DFT results

Q: What does SevenNet-0 (machine-learned potential) give for Pd5Ti2 [C2/c]?
A: The shear modulus (Hill average) is 28.55 GPa, the Young's modulus (Hill average) is 80.80 GPa, the Poisson's ratio (Hill average) is 0.415, the longitudinal speed of sound in a polycrystal is 4.522 km/s, the transverse speed of sound in a polycrystal is 1.722 km/s and the elastic Debye temperature is 233.4 K.

Q: What does PET-MAD-S 1.6 (machine-learned potential) give for CdMgLi2As2 [P-4m2]?
A: The shear modulus (Hill average) is 37.57 GPa, the Young's modulus (Hill average) is 90.60 GPa, the elastic constant C11 is 103.1 GPa, the elastic constant C12 is 22.73 GPa, the elastic constant C13 is 28.15 GPa and the elastic constant C33 is 97.66 GPa.

Q: What does MACE-MPA-0 (machine-learned potential) give for Co2Ge3 [C2/c]?
A: The shear modulus (Hill average) is 50.97 GPa, the Young's modulus (Hill average) is 132.4 GPa, the Poisson's ratio (Hill average) is 0.299, the longitudinal speed of sound in a polycrystal is 4.861 km/s, the transverse speed of sound in a polycrystal is 2.603 km/s and the elastic Debye temperature is 352.3 K.

Task: estimate the PBEsol result for RhCsSe2 [R3m].
Answer: shear modulus (Hill average) 29.85 GPa, Young's modulus (Hill average) 76.44 GPa, elastic constant C11 108.6 GPa, elastic constant C12 42.81 GPa and elastic constant C13 34.87 GPa

Q: What does Stillinger-Weber (force field) give for HgCd4Se5 [R3m]?
A: The shear modulus (Hill average) is 28.37 GPa, the Young's modulus (Hill average) is 72.25 GPa, the elastic constant C11 is 93.91 GPa, the elastic constant C12 is 34.28 GPa, the elastic constant C13 is 31.25 GPa and the elastic constant C33 is 96.98 GPa.

Task: estimate the r²SCAN result for MnUBa2S6 [Fm-3m].
Answer: shear modulus (Hill average) 29.35 GPa, Young's modulus (Hill average) 76.02 GPa, elastic constant C11 108.2 GPa, elastic constant C12 38.55 GPa, elastic constant C44 26.19 GPa and highest zone-centre vibration of the computed cell 389.6 cm⁻¹

Q: What does PET-MAD-S 1.6 (machine-learned potential) give for Hg2CuNa3Ge2S8 [C2]?
A: The shear modulus (Hill average) is 12.00 GPa, the Young's modulus (Hill average) is 33.09 GPa, the highest zone-centre vibration of the computed cell is 391.3 cm⁻¹, the energy of mixing from Na2HgGeS4 and Cu2HgGeS4 in the I-42m structure is 24.54 meV/atom, the Poisson's ratio (Hill average) is 0.379 and the longitudinal speed of sound in a polycrystal is 3.875 km/s.

Q: What does SevenNet-l3i5 (machine-learned potential) give for ZnZr4Mg [P4/mmm]?
A: The shear modulus (Hill average) is 24.07 GPa, the Young's modulus (Hill average) is 65.39 GPa, the elastic constant C11 is 97.59 GPa, the elastic constant C12 is 63.90 GPa, the elastic constant C13 is 70.11 GPa and the elastic constant C33 is 89.38 GPa.

Task: estimate the PET-OMat-S (machine-learned potential) result for Co3Fe2Pt4Mn [P2/m].
Answer: shear modulus (Hill average) 73.55 GPa, Young's modulus (Hill average) 186.7 GPa, highest zone-centre vibration of the computed cell 249.9 cm⁻¹, energy of mixing from MnPt4Co5 and MnPt4Fe5 in the P4/m structure 1.871 meV/atom, Poisson's ratio (Hill average) 0.269 and longitudinal speed of sound in a polycrystal 4.089 km/s

Q: What does EAM (force field) give for Pt4Ni2Fe [Immm]?
A: The shear modulus (Hill average) is 59.33 GPa, the Young's modulus (Hill average) is 163.6 GPa, the highest zone-centre vibration of the computed cell is 228.6 cm⁻¹, the energy of mixing from FeNi6 and FePt6 in the Immm structure is -124.9 meV/atom, the Poisson's ratio (Hill average) is 0.379 and the longitudinal speed of sound in a polycrystal is 4.194 km/s.

Task: estimate the PET-OMat-S (machine-learned potential) result for FeKS3 [R-3m].
Answer: shear modulus (Hill average) 7.27 GPa, Young's modulus (Hill average) 20.16 GPa, elastic constant C11 54.53 GPa, elastic constant C12 36.12 GPa, elastic constant C13 17.63 GPa and elastic constant C33 33.15 GPa

Task: estimate the PET-OMAD-S (machine-learned potential) result for CuIr8 [I4/mmm].
Answer: shear modulus (Hill average) 196.5 GPa, Young's modulus (Hill average) 496.6 GPa, elastic constant C11 622.2 GPa, elastic constant C12 186.1 GPa, elastic constant C13 239.1 GPa and elastic constant C33 575.7 GPa

Task: estimate the SevenNet-0 (machine-learned potential) result for Sr3STeSe [P2/m].
Answer: shear modulus (Hill average) 20.32 GPa, Young's modulus (Hill average) 51.88 GPa, highest zone-centre vibration of the computed cell 208.2 cm⁻¹, Poisson's ratio (Hill average) 0.277, longitudinal speed of sound in a polycrystal 3.919 km/s and transverse speed of sound in a polycrystal 2.178 km/s

Task: estimate the SevenNet-0 (machine-learned potential) result for Na2SeS [P63mc].
Answer: shear modulus (Hill average) 9.15 GPa, Young's modulus (Hill average) 23.94 GPa, highest zone-centre vibration of the computed cell 354.3 cm⁻¹, energy of mixing from NaSe and NaS in the P63/mmc structure 0.412 meV/atom, Poisson's ratio (Hill average) 0.308 and longitudinal speed of sound in a polycrystal 3.518 km/s

Task: estimate the PET-OMat-S (machine-learned potential) result for InBaAs [Pnma].
Answer: shear modulus (Hill average) 18.26 GPa, Young's modulus (Hill average) 46.24 GPa, Poisson's ratio (Hill average) 0.266, longitudinal speed of sound in a polycrystal 3.241 km/s, transverse speed of sound in a polycrystal 1.830 km/s and elastic Debye temperature 188.6 K

Task: estimate the PET-OMat-S (machine-learned potential) result for HfPd6Zn5 [Cmmm].
Answer: shear modulus (Hill average) 46.53 GPa, Young's modulus (Hill average) 125.7 GPa, Poisson's ratio (Hill average) 0.350, longitudinal speed of sound in a polycrystal 4.386 km/s, transverse speed of sound in a polycrystal 2.105 km/s and elastic Debye temperature 285.3 K

Task: estimate the MACE-MPA-0+D3(BJ) (machine-learned potential) result for Ga5Al3As7Sb [Pm].
Answer: shear modulus (Hill average) 33.33 GPa, Young's modulus (Hill average) 86.99 GPa, highest zone-centre vibration of the computed cell 355.6 cm⁻¹, Poisson's ratio (Hill average) 0.305, Vickers hardness (empirical estimate) 5.032 GPa and longitudinal speed of sound in a polycrystal 5.003 km/s

Task: estimate the PET-OMat-S (machine-learned potential) result for Sn2Ge6SeS3Te4 [Pm].
Answer: shear modulus (Hill average) 16.74 GPa, Young's modulus (Hill average) 42.66 GPa, highest zone-centre vibration of the computed cell 229.2 cm⁻¹, energy of mixing from SnGe3Se2Te2 and SnGe3S2Te2 in the R3m structure 9.439 meV/atom, Poisson's ratio (Hill average) 0.274 and longitudinal speed of sound in a polycrystal 3.168 km/s

Q: What does PET-OMAD-S (machine-learned potential) give for Zn3Y3In2Mg [Amm2]?
A: The shear modulus (Hill average) is 37.73 GPa, the Young's modulus (Hill average) is 94.46 GPa, the highest zone-centre vibration of the computed cell is 253.0 cm⁻¹, the energy of mixing from MgYZn and InYZn in the P-62m structure is -26.34 meV/atom, the Poisson's ratio (Hill average) is 0.252 and the longitudinal speed of sound in a polycrystal is 4.303 km/s.

Task: estimate the PET-OMat-S (machine-learned potential) result for Ir6ScYB [F-43m].
Answer: shear modulus (Hill average) 121.7 GPa, Young's modulus (Hill average) 311.0 GPa, highest zone-centre vibration of the computed cell 638.0 cm⁻¹, energy of mixing from Sc2Ir6B and Y2Ir6B in the Fm-3m structure 12.30 meV/atom, Poisson's ratio (Hill average) 0.278 and longitudinal speed of sound in a polycrystal 4.993 km/s

Q: What does PET-OMat-S (machine-learned potential) give for MnAu6Ag2 [C2/m]?
A: The shear modulus (Hill average) is 26.30 GPa, the Young's modulus (Hill average) is 73.45 GPa, the Poisson's ratio (Hill average) is 0.397, the longitudinal speed of sound in a polycrystal is 3.169 km/s, the transverse speed of sound in a polycrystal is 1.312 km/s and the elastic Debye temperature is 170.1 K.

Task: estimate the rVV10 result for MnCa2Br6 [C2/m].
Answer: shear modulus (Hill average) 9.20 GPa, Young's modulus (Hill average) 23.83 GPa, largest spin moment on one atom 4.528 μB and Poisson's ratio (Hill average) 0.296

Task: estimate the PET-MAD-S 1.6 (machine-learned potential) result for Ag2Pt7 [P-31m].
Answer: shear modulus (Hill average) 49.51 GPa, Young's modulus (Hill average) 137.1 GPa, elastic constant C11 307.3 GPa, elastic constant C12 166.2 GPa, elastic constant C13 145.2 GPa and elastic constant C33 256.5 GPa

Q: What does EAM (force field) give for NiPt5Co4 [P4/mmm]?
A: The shear modulus (Hill average) is 64.43 GPa, the Young's modulus (Hill average) is 176.8 GPa, the elastic constant C11 is 336.6 GPa, the elastic constant C12 is 163.3 GPa, the elastic constant C13 is 208.0 GPa and the elastic constant C33 is 255.5 GPa.

Q: What does PET-MAD-S 1.6 (machine-learned potential) give for ZnCdBeTe3 [P3m1]?
A: The shear modulus (Hill average) is 21.68 GPa, the Young's modulus (Hill average) is 56.07 GPa, the elastic constant C11 is 74.04 GPa, the elastic constant C12 is 28.59 GPa, the elastic constant C13 is 27.06 GPa and the elastic constant C33 is 95.59 GPa.

Q: What does SevenNet-l3i5 (machine-learned potential) give for InNiMg [Pnma]?
A: The shear modulus (Hill average) is 21.43 GPa, the Young's modulus (Hill average) is 58.14 GPa, the Poisson's ratio (Hill average) is 0.356, the longitudinal speed of sound in a polycrystal is 4.094 km/s, the transverse speed of sound in a polycrystal is 1.935 km/s and the elastic Debye temperature is 242.4 K.

Task: estimate the PET-MAD-S 1.6 (machine-learned potential) result for Sn3CSi12 [Fmm2].
Answer: shear modulus (Hill average) 51.13 GPa, Young's modulus (Hill average) 127.1 GPa, highest zone-centre vibration of the computed cell 640.7 cm⁻¹, Poisson's ratio (Hill average) 0.243, longitudinal speed of sound in a polycrystal 6.548 km/s and transverse speed of sound in a polycrystal 3.815 km/s

Task: estimate the PET-OMAD-S (machine-learned potential) result for Mg2Rb4IClBr6 [C2/m].
Answer: shear modulus (Hill average) 7.74 GPa, Young's modulus (Hill average) 20.17 GPa, highest zone-centre vibration of the computed cell 256.0 cm⁻¹, energy of mixing from Rb2MgClBr3 and Rb2MgIBr3 in the Immm structure -0.739 meV/atom, Poisson's ratio (Hill average) 0.303 and longitudinal speed of sound in a polycrystal 2.769 km/s

Q: What does MACE-MPA-0 (machine-learned potential) give for Pb6Se5 [C2/m]?
A: The shear modulus (Hill average) is 12.58 GPa, the Young's modulus (Hill average) is 32.77 GPa, the Poisson's ratio (Hill average) is 0.302, the longitudinal speed of sound in a polycrystal is 2.356 km/s, the transverse speed of sound in a polycrystal is 1.254 km/s and the elastic Debye temperature is 132.9 K.

Q: What does PBEsol give for ZnLi2SiSe2Te2 [C2]?
A: The shear modulus (Hill average) is 14.02 GPa, the Young's modulus (Hill average) is 37.22 GPa, the Poisson's ratio (Hill average) is 0.328, the longitudinal speed of sound in a polycrystal is 3.547 km/s, the transverse speed of sound in a polycrystal is 1.796 km/s and the elastic Debye temperature is 205.4 K.

Task: estimate the PET-OMAD-S (machine-learned potential) result for CdBeSSe [P3m1].
Answer: shear modulus (Hill average) 25.18 GPa, Young's modulus (Hill average) 66.60 GPa, elastic constant C11 83.00 GPa, elastic constant C12 44.71 GPa, elastic constant C13 42.49 GPa and elastic constant C33 156.6 GPa

Task: estimate the PET-MAD-S 1.6+D3(BJ) (machine-learned potential) result for AuBa2P [Fm-3m].
Answer: shear modulus (Hill average) 24.40 GPa, Young's modulus (Hill average) 61.85 GPa, elastic constant C11 90.40 GPa, elastic constant C12 21.27 GPa, elastic constant C44 19.27 GPa and Poisson's ratio (Hill average) 0.267